First-principles data

| crystal | space group | system | theory | remark | result |
|---|---|---|---|---|---|
| La$_2$WN$_3$ | C2/c, monoclinic | temperature: 300 | Boltzmann equation in r²SCAN | - | mean ratio of phonon line width to phonon frequency at room temperature (DFT-BTE, r2SCAN) 1.25 %; ratio of coherence conductivity κ$_c$ to total lattice thermal conductivity κ$_L$ at room temperature (BTE with the r2SCAN functional) 3.59 % |
| HfVO$_4$ | C2/m, monoclinic | - | r²SCAN+U with independent particles and r²SCAN+U's gap | - | variation of the optical absorption onset with polarisation 0.37 eV; IPA optical dielectric constant 4.91; α(589 nm) 2.95 per μm; photovoltaic efficiency limit for an absorber thickness of 50 nm 5.3 % |
| NiAs-type IrSn | - | - | r²SCAN, from the optical spectrum | - | free-carrier plasma energy 6.45 eV |
| Mn3Fe3Ga2 | P-6m2 | - | r2SCAN meta-GGA | - | formation enthalpy -0.07 eV per atom |
| La$_2$Bi$_4$O$_9$ | C2, monoclinic | - | HSE06 hybrid DFT | - | calculated E$_g$^dir 2.79 eV; density 8.25 g/cm3; E$_{compound}$ − E$_{competing}$ phases 75 meV/atom |
| ZrAsTe | Immm, orthorhombic | (011) surface | r²SCAN+D4 | - | surface energy 0.47 J m⁻² |
| orthorhombic yttrium pentaphosphate | - | - | r2SCAN meta-GGA | - | thermal-conductivity-weighted median phonon mean free path at room temperature from r2SCAN BTE calculations 13.3 nm; four-phonon scattering fraction for heat-carrying modes at room temperature from the Boltzmann transport equation with r2SCAN 19.0 % |
| PbZn2SnN4 | Pmn21 | - | HSE06 hybrid DFT | - | calculated bandgap energy 0.60 eV |
| Sr$_2$YAg$_5$S$_6$ | C2/m, monoclinic | - | HSE06 hybrid DFT | - | calculated bandgap energy 2.29 eV |
| Gd3InO6 | Ia-3 | - | r²SCAN+rVV10 | - | maximum local moment m$_{max}$ 6.85 Bohr magnetons; magnetization 0.00 T; energy advantage of parallel spin alignment over the best alternative arrangement -5 meV per magnetic atom |
| MgZrN2 | I41/amd | - | r2SCAN meta-GGA | - | formation enthalpy -1.62 eV per atom |
| Ac3Zn8 | Immm | - | r2SCAN meta-GGA | the magnetic order is undecided | maximum local moment m$_{max}$ 0.12 Bohr magnetons; magnetization 0.06 T; abs(P(E$_F$)) 13 % |
| Al$_5$P$_3$Se$_3$ | Cm, monoclinic | - | HSE06 hybrid DFT | - | formation enthalpy -0.82 eV per atom |
| U$_2$Co$_2$In | P4/mbm, tetragonal | - | DFT-LDA | - | formation enthalpy -0.09 eV per atom |
| HoZnIn$_5$ | P4/mmm, tetragonal | - | r²SCAN+rVV10 | 4f moments left out | magnetic moment per atom 0.00 μ_B/atom |
| Ba4TiO6 | R-3c | - | Boltzmann equation in r²SCAN | - | ratio of coherence conductivity κ$_c$ to total lattice thermal conductivity κ$_L$ at room temperature (BTE with the r2SCAN functional) 20.65 %; ratio of maximum to minimum directional lattice thermal conductivity at room temperature from the Boltzmann transport equation with the r2SCAN functional 1.24; worst-direction phonon thermal conductivity k$_{ph}$ at room temperature (Boltzmann transport, r2SCAN) 1.92 W/(m K); mean ratio of phonon line width to phonon frequency at room temperature (DFT-BTE, r2SCAN) 5.39 %; κ$_l$,avg (300 K, phonon BTE, r2SCAN) 2.07 W/(m K) |